{"compound": "ScRbCs2F6", "space_group": "#225", "method": "r²SCAN", "magnetic moment [μ_B/atom]": 0.00}